Simulation summary

HfVS4, 2D sheet, +2% biaxial strain in its plane | PBE | DOS within ~0.2 eV of EF: 0.515 states/eV per atom | spin polarisation of the electronic states near the Fermi level: 98.05 % | largest on-site spin moment: 1.083 μ_B | elastic strain energy: 6.991 meV per atom | average in-plane stress σ2D (+ tensile, − compressive): 1.645 N/m